r²SCAN predicts that tetragonal Zn2AuTi (space group P4/mmm, No. 123) has a density of 10.04 g/cm³, a mean distance to the nearest neighbour of 2.771 Å, a lattice constant a of 3.918 Å, a lattice constant c of 4.047 Å and a mean distance from the Zn site to its 12 nearest neighbours of 2.801 Å.